MoBr4(g) + 8 SiH2Cl2(g) → MoSi2(s) + 4 SiCl4(g) + 2 SiBr2(g) + 8 H2(g) by ωB97M(2) with measured sublimation enthalpies and rev-vdW-DF2's formation energy of the solid (remark: the same calculation in ωB97M-V missed its lab check) → enthalpy of reaction at 298 K -1.76 eV
the gas-phase dissociative electron attachment e⁻ + TaF5(OH2) → TaF5⁻ + H2O by ωB97M-V//ωB97X-D3(BJ) (remark: not checked against measurements) → thermodynamic threshold (T = 0 K) -0.28 eV
gas-phase reaction HfCl4 + HI → HfCl3I + HCl by r²SCAN-D4//ωB97X-D3(BJ) (remark: the same calculation in ωB97M-V missed its lab check on activation energies) → enthalpy barrier at 298 K with respect to the free reactants on the singlet potential energy surface 21.5 kJ/mol
pristine α-Al2O3(0001), Si atom (in C3H9Si; bonded to 3 C, and to O of the surface) of the adsorbed product of the step SiMe3(NMe2) → SiMe3* + NMe2*, adsorbate coverage of 0.73 per nm² by PBEsol ΔSCF on r²SCAN+rVV10 geometries (remark: not checked against measurements; the product may have lower forms) → Si 2p3/2 BE shift relative to gas-phase TMSDMA (Si bonded to N and 3 C) -0.49 eV
tetragonal (P42/nmc) ZrO2 with Ba on 3.12% of the cation sites and compensating vacancies on 1.56% of the O sites, clamped to the polar phase's (111) plane at -1% biaxial strain, in its own lowest orientation, one quasi-random Zr31BaO63 cell by r²SCAN+rVV10 (remark: not checked against measurements) → shortest axis of the pseudocubic unit cell 5.100 Å, median of the three pseudocubic lattice parameters 5.104 Å, largest pseudocubic lattice parameter 5.216 Å
gas-phase reaction SiCl(CH3)3 + SiH(OSiH3)3 → SiH(CH3)3 + SiCl(OSiH3)3, second reactant: a molecular model of a hydride; surface modeled: silica by ωB97X-D3(BJ) → d(Si-Cl) for the reacting bond of reactant 1 2.08 Å, MBO(Si–Cl) for the reacting bond in the first reactant 1.09, net charge on the Si atom in reactant 1 by Hirshfeld partitioning 0.39 e, length of the reacting Si–H bond in the second reactant 1.47 Å, Mayer bond index for the Si-H bond that reacts in the second reactant 0.97, Hirshfeld charge of the reacting Si atom in the second reactant 0.56 e
isolated Au adatom on graphene by transition-state theory on r²SCAN+rVV10 (remark: this method missed its lab check on barriers; only a scale, as the barrier is under 3 kT) → hopping rate per path in the easiest direction at 25 °C 2e+11 s⁻¹, hopping rate per path in the easiest direction at 100 °C 2.5e+11 s⁻¹, hopping rate per path in the easiest direction at 250 °C 3.2e+11 s⁻¹, hopping rate per path in the easiest direction at 400 °C 3.7e+11 s⁻¹
Sc–Ni pair (neutral atoms, isolated), lowest-lying state found, taken as positive with the positive pole at Ni by scalar-relativistic r²SCAN → dipole moment at R = 1.8 Å -1.20 D
breaking of the Si-N bond by OH⁻(aq) in SiN_x modeled as the cluster Si(NH2)(OH)2-NHSiH3, 3 additional explicit H₂O, etchant at 1 mol L⁻¹, associative reaction path by DLPNO-CCSD(T)/CBS//B3LYP-D4 plus ωB97M-V/SMD solvation (remark: this method missed its lab check; probably overstates the barrier, as another protonated group would leave first; ωB97M-V's Si-N barriers are far below those from measured etch rates) → activation free energy at 25 °C (largest rise from the reactants or any earlier minimum) 49.3 kJ/mol, log10 of the Eyring rate constant per bond (s⁻¹) at 25 °C and 1 M etchant 4.2
reaction Co(EtCp)* → Co* + (EtCp)* on Al/Co-terminated CoAl(110) by RPBE//rev-vdW-DF2 (remark: may include the slab's own magnetism; DFT didn't follow the whole path) → energy barrier for the surface reaction from the adsorbed initial state 1.77 eV
an isolated pair of neutral Si and Ar atoms, lowest electronic state found, relative to the separate atoms by scalar-relativistic ωB97M-V (remark: not checked against measurements) → V(r = 2.8 Å) 0.001 eV
interstitial H2 in a-InGaZnO with In:Ga:Zn = 4:1:1 by HSE06 (relaxed in HSE06) (remark: a learned potential made the glass; not checked against measurements) → standard deviation σ over sites neighbouring voids of the smallest single-jump energy barrier for H2 to form a metal–hydrogen bond and an OH group in the 0 charge state 0.20 eV, scatter (one standard deviation) among sites beside voids of the barrier for the easiest single jump of H2 to another position in charge state 0 0.59 eV
a stack of α-In2Se3-type In2S3 (fourfold side up), α-In2Se3-type In2S3 (fourfold side down) and α-In2Se3-type In2S3 (fourfold side up) (bottom to top) in AcBbA BcCaB CbAaC stacking, sites lettered from the bottom, anions in capitals by r²SCAN+rVV10 (remark: not checked against measurements) → a (fixed at the monolayer value) 3.868 Å, magnitude of the electrostatic potential step across a lone α-In2Se3-type In2S3 layer on this lattice 1.64 V, per-interface interlayer cohesive energy 15.85 meV Å⁻², electrostatic potential jump from the vacuum below to the vacuum above 1656.8 mV, out-of-plane polarization P_2D (positive upward) 14.67 pC/m
an isolated pair of neutral P and La atoms, lowest electronic state found, spin-unrestricted by scalar-relativistic LDA (remark: unlike r2SCAN's) → twice the total spin projection (2S_z) at 0.3 Å 2, twice the total spin projection (2S_z) at 1.4 Å 0.00
rutile TiO2 supercell (16 formula units) containing 1 oxygen vacancy and 2 Al substituting for Ti, lowest-energy arrangement considered, +2% biaxial epitaxial strain, (001) film, space group Cm, No. 8, ideal rutile axes ordered a ≤ b by GGA-PBEsol (remark: not checked against measurements; the rutile cell can't hold a distortion that may lower it; undoped rutile TiO2 comes out much too soft; includes local shifts around the defects) → average polar displacement of Ti along a 0.028 Å, mean polar off-centring of titanium along the b axis 0.028 Å, mean Ti polar displacement ⟨uc⟩ 0.052 Å
diamond cubic Si, Os_i, charge -1, spin 1/2, about D2d symmetry, nucleus: Os with 10 Si at 2.46 to 2.71 Å, part of the defect and with the most spin by PBEsol on HSE06 geometries (remark: transition-metal guests' couplings missed their lab check; much of the isotropic part may be the PAW potential's error; the PAW potential made test molecules' isotropic parts too large; the orbital term is left out, and may be large; the isotropic part lacks core polarization) → isotropic hyperfine parameter a of ¹⁸⁹Os -47.6 MHz